DFT results

According to PBEsol ΔSCF on r²SCAN+rVV10 geometries, a surface Pt atom (bonded to 9 Pt, and to Cl of the adsorbate; 0.1 Å above the adsorbate-free surface's top heavy atom) beside intact adsorbed SiMe3Cl on clean (111) surface of platinum (adsorption density 0.94 nm⁻²) (remark: its lab check passed, but had no case like this; at best metastable, as a reacted form is lower) has a binding energy of the Pt 4f7/2 photoemission line (zero at the Fermi level, calibrated using one measured line) of 70.85 eV and a Pt 4f7/2 BE shift from the substrate signal of -0.21 eV.